Simulation summary

Al$_4$NAs$_2$Sb [I$\bar{4}$2m] (at 0.5 GPa) was studied in DFT (PBEsol) (remark: doubtful), where its orientationally averaged electronic relative permittivity ε$_r$,∞ equals 11.37 and its directionally averaged long-wavelength refractive index equals 3.372.